Calculated properties

r²SCAN+rVV10 run on substitutional Nb_Ti at the 180° domain boundary on (100) in tetragonal BaTiO3, epitaxially strained to SrTiO3 (a and b fixed), charge state q = +1, defect at fractional coordinates (0.5, 0.5, 0.5) of the non-polar parent cell, one defect per 65 Å² of wall, planar wall motion (remark: not checked against measurements; uncorrected for its images' field, which can attract the wall) finished: activation energy of the single wall step that crosses the defect, taken in the easier direction = 0.219 eV, energy barrier for the DW to step through the point defect, hard direction of motion = 0.219 eV, overall activation energy for the domain wall to cross the defect, easier direction = 0.299 eV, largest overall uphill energy for the domain wall to get past the defect, harder of the two directions = 0.300 eV
r²SCAN on r²SCAN+rVV10 geometries run on Ta impurity replacing Hf at the 180° DW on (010) in the polar o-phase (Pca2_1) of Hf0.5Zr0.5O2, wall preserving the tetragonal pattern and polar-layer registry, alternating cation layers stacked along c, defect of charge +1 at (0, 0, 0) in the nonpolar parent cell, one per 53 Å² of wall, oxygen shifting only within its metal tetrahedron as the wall advances (remark: not checked against measurements; uncorrected for its images' field, which can attract the wall) finished: activation energy of the single wall step that crosses the defect, taken in the easier direction = 0.285 eV, energy barrier for the DW to step through the point defect, hard direction of motion = 0.344 eV, overall activation energy for the domain wall to cross the defect, easier direction = 0.356 eV, largest overall uphill energy for the domain wall to get past the defect, harder of the two directions = 0.356 eV
PBEsol on r²SCAN+rVV10 geometries run on proton bound to O at the 180° domain wall on (11-20) in R3c LiNbO3, Y wall, defect charge +1 e, site (0.875, 0.25, 0.625) of the paraelectric rhombohedral parent cell, A_wall = 82 Å² per defect (remark: not checked against measurements; uncorrected for its images' field, which can attract the wall) finished: activation energy of the single wall step that crosses the defect, taken in the easier direction = 0.018 eV, energy barrier for the DW to step through the point defect, hard direction of motion = 0.095 eV, overall activation energy for the domain wall to cross the defect, easier direction = 0.580 eV, largest overall uphill energy for the domain wall to get past the defect, harder of the two directions = 0.611 eV
PBEsol on r²SCAN+rVV10 geometries run on B_Al–O_N complex at the 180° domain wall lying in the (10-10) plane of wurtzite AlN, zigzag inversion domain wall IDB*, charge +1, defect on sites (0.333, 0.667, 0) and (0.333, 0.667, -0.5) of the non-polar prototype cell, one defect in every 93 Å² of wall plane, wall held planar throughout its motion (remark: not checked against measurements; uncorrected for its images' field, which can attract the wall) finished: activation energy of the single wall step that crosses the defect, taken in the easier direction = 1.983 eV, energy barrier for the DW to step through the point defect, hard direction of motion = 2.111 eV, overall activation energy for the domain wall to cross the defect, easier direction = 2.868 eV, largest overall uphill energy for the domain wall to get past the defect, harder of the two directions = 3.311 eV
r²SCAN on r²SCAN+rVV10 geometries run on B in place of Hf at the 180° domain wall on (010) in polar orthorhombic (Pca21) Hf0.5Zr0.5O2, with the tetragonal pattern reversed and the polar layers in register, which is locally Pbca, cations ordered in planes that alternate along c, charge -1, defect at (0, 0, 0) of the non-polar parent's cell, one defect per 53 Å² of wall, wall moving with oxygen crossing the cation plane (remark: not checked against measurements; an upper bound; uncorrected for its images' field, which can attract the wall) finished: activation energy of the single wall step that crosses the defect, taken in the easier direction = 1.903 eV, energy barrier for the DW to step through the point defect, hard direction of motion = 1.912 eV, overall activation energy for the domain wall to cross the defect, easier direction = 1.939 eV, largest overall uphill energy for the domain wall to get past the defect, harder of the two directions = 1.940 eV
PBEsol on r²SCAN+rVV10 geometries run on missing O atom at the (010) 180° domain wall of ferroelectric orthorhombic HfO2 (space group Pca2₁), with the tetragonal pattern reversed and the polar layers in register, which is locally Pbca, charge 0, defect at (0.25, 0.75, 0.25) of the non-polar parent's cell, 3-fold O site, one defect per 53 Å² of wall, wall moving with oxygen staying in its cation tetrahedron (remark: not checked against measurements) finished: activation energy of the single wall step that crosses the defect, taken in the easier direction = 1.740 eV, energy barrier for the DW to step through the point defect, hard direction of motion = 1.798 eV, overall activation energy for the domain wall to cross the defect, easier direction = 1.951 eV, largest overall uphill energy for the domain wall to get past the defect, harder of the two directions = 1.951 eV, energy barrier for moving the defect-free domain wall over the same wall area = 1.937 eV
r²SCAN+rVV10 run on Mg in place of Zr at the 180° domain wall on (010) in polar orthorhombic (Pca21) ZrO2, with the tetragonal pattern reversed and the polar layers in register, which is locally Pbca, charge -2, defect at (0, 0, 0) of the non-polar parent's cell, one defect per 54 Å² of wall, wall moving with oxygen crossing the cation plane (remark: not checked against measurements; uncorrected for its images' field, which can attract the wall) finished: activation energy of the single wall step that crosses the defect, taken in the easier direction = 0.721 eV, energy barrier for the DW to step through the point defect, hard direction of motion = 0.771 eV, overall activation energy for the domain wall to cross the defect, easier direction = 0.739 eV, largest overall uphill energy for the domain wall to get past the defect, harder of the two directions = 0.771 eV
PBEsol on r²SCAN+rVV10 geometries run on N impurity replacing O at the 180° DW on (010) in the polar o-phase (Pca2_1) of HfO2, sign-flipped tetragonal distortion, zero polar-layer shift, Pbca-like at the wall, q = -1, defect at x = 0.25, y = 0.25, z = 0.25 of the nonpolar parent cell, 4-fold O site, areal density 1/(53 Å²) on the wall, wall migration with oxygen passing through the plane of cations (remark: not checked against measurements; uncorrected for its images' field, which can attract the wall) finished: activation energy of the single wall step that crosses the defect, taken in the easier direction = 0.837 eV, energy barrier for the DW to step through the point defect, hard direction of motion = 0.844 eV, overall activation energy for the domain wall to cross the defect, easier direction = 0.908 eV, largest overall uphill energy for the domain wall to get past the defect, harder of the two directions = 0.912 eV
r²SCAN on r²SCAN+rVV10 geometries run on Hf in place of Al at the 180° domain wall on (21-30) in wurtzite AlN, an IDB* with a kink every 2½ cells, whose step moves those kinks, at -2% biaxial strain across the polar axis, charge +1, one defect per 81 Å² of wall (remark: not checked against measurements; uncorrected for its images' field, which can attract the wall) finished: activation energy of the single wall step that crosses the defect, taken in the easier direction = 0.972 eV, energy barrier for the DW to step through the point defect, hard direction of motion = 0.984 eV, overall activation energy for the domain wall to cross the defect, easier direction = 1.371 eV, largest overall uphill energy for the domain wall to get past the defect, harder of the two directions = 1.380 eV
r²SCAN+rVV10 run on Ti impurity replacing Hf at the 180° DW on (010) in the polar o-phase (Pca2_1) of Hf0.5Zr0.5O2, wall: locally Pbca with tetragonal pattern reversed and polar layers in register, cation order: alternating planes along c, charge: 0, defect position: (0, 0, 0) in nonpolar parent cell, wall area per defect: 53 Å², wall motion: O crosses cation plane (remark: not checked against measurements) finished: activation energy of the single wall step that crosses the defect, taken in the easier direction = 0.653 eV, energy barrier for the DW to step through the point defect, hard direction of motion = 0.661 eV, overall activation energy for the domain wall to cross the defect, easier direction = 0.789 eV, largest overall uphill energy for the domain wall to get past the defect, harder of the two directions = 0.790 eV, energy barrier for moving the defect-free domain wall over the same wall area = 0.743 eV
PBEsol on r²SCAN+rVV10 geometries run on Al substituting for Hf paired with an O vacancy at the 180° domain wall on (010) in polar orthorhombic (Pca2₁) HfO2, defect complex of charge +1 at (0, 0, 0) and (0.25, -0.25, -0.25) in the paraelectric parent cell, 3-coordinated O site, one per 53 Å² of wall, tetragonal pattern unreversed, polar layers unshifted, oxygen staying within its cation tetrahedron as the wall advances (remark: not checked against measurements; uncorrected for its images' field, which can attract the wall) finished: activation energy of the single wall step that crosses the defect, taken in the easier direction = 0.064 eV, energy barrier for the DW to step through the point defect, hard direction of motion = 0.116 eV, overall activation energy for the domain wall to cross the defect, easier direction = 0.525 eV, largest overall uphill energy for the domain wall to get past the defect, harder of the two directions = 0.561 eV
r²SCAN+rVV10 run on W impurity replacing Hf at the 180° DW on (010) in the polar o-phase (Pca2_1) of HfO2, defect at (0, 0, 0) of the nonpolar prototype cell, charge state +2, one per 53 Å² of a Pbca-type wall that reverses the tetragonal pattern, keeps polar-layer registry and moves with O crossing the cation plane (remark: not checked against measurements; uncorrected for its images' field, which can attract the wall) finished: activation energy of the single wall step that crosses the defect, taken in the easier direction = 0.976 eV, energy barrier for the DW to step through the point defect, hard direction of motion = 0.994 eV, overall activation energy for the domain wall to cross the defect, easier direction = 1.136 eV, largest overall uphill energy for the domain wall to get past the defect, harder of the two directions = 1.136 eV
r²SCAN+rVV10 run on Sc_Al–V_N pair at the 180° (21-30) DW in wurtzite-phase AlN, an IDB* broken by a kink at every 2.5 cells, which steps forward by shifting these kinks along, carrying one defect of charge +1 on every 82 Å² of wall, placed at (0.333, 0.667, 0) and (0.333, 0.667, -0.5) in the cell of the non-polar parent (remark: not checked against measurements; uncorrected for its images' field, which can attract the wall) finished: activation energy of the single wall step that crosses the defect, taken in the easier direction = 0.580 eV, energy barrier for the DW to step through the point defect, hard direction of motion = 0.621 eV, overall activation energy for the domain wall to cross the defect, easier direction = 1.358 eV, largest overall uphill energy for the domain wall to get past the defect, harder of the two directions = 1.512 eV
LDA on r²SCAN+rVV10 geometries run on La impurity replacing Hf at the 180° DW on (100) in the polar o-phase (Pca2_1) of HfO2, tetragonal mode preserved across the wall, polar layers in registry, charge state -1, defect at (0.5, 0, 0.5) in the nonpolar parent cell, one defect per 51 Å² of wall, wall motion with O remaining inside its cation tetrahedron (remark: not checked against measurements; the fixed cell favours places midway through a step; depends on the cell's width; uncorrected for its images' field, which can attract the wall) finished: activation energy of the single wall step that crosses the defect, taken in the easier direction = 0.030 eV, energy barrier for the DW to step through the point defect, hard direction of motion = 0.032 eV, overall activation energy for the domain wall to cross the defect, easier direction = 0.397 eV, largest overall uphill energy for the domain wall to get past the defect, harder of the two directions = 0.399 eV
HSE06 on r²SCAN+rVV10 geometries run on Gd in place of Hf at the 180° domain wall on (100) in polar orthorhombic (Pca21) Hf0.5Zr0.5O2, with the tetragonal pattern reversed and the polar layers in register, cations ordered in planes that alternate along c, charge -1, defect at (0, 0, 0) of the non-polar parent's cell, one defect per 51 Å² of wall, wall moving with oxygen crossing the cation plane (remark: not checked against measurements; uncorrected for its images' field, which can attract the wall) finished: activation energy of the single wall step that crosses the defect, taken in the easier direction = 0.019 eV, energy barrier for the DW to step through the point defect, hard direction of motion = 0.232 eV, overall activation energy for the domain wall to cross the defect, easier direction = 0.316 eV, largest overall uphill energy for the domain wall to get past the defect, harder of the two directions = 0.330 eV
HSE06 on r²SCAN+rVV10 geometries run on a proton bound to O at the 180° domain wall on (010) in polar orthorhombic (Pca21) HfO2, with the tetragonal pattern reversed and the polar layers in register, which is locally Pbca, charge +1, defect at (0.25, 0.75, 0.25) of the non-polar parent's cell, 3-fold O site, one defect per 53 Å² of wall, wall moving with oxygen crossing the cation plane (remark: not checked against measurements; uncorrected for its images' field, which can attract the wall) finished: activation energy of the single wall step that crosses the defect, taken in the easier direction = 0.889 eV, energy barrier for the DW to step through the point defect, hard direction of motion = 0.937 eV, overall activation energy for the domain wall to cross the defect, easier direction = 1.037 eV, largest overall uphill energy for the domain wall to get past the defect, harder of the two directions = 1.056 eV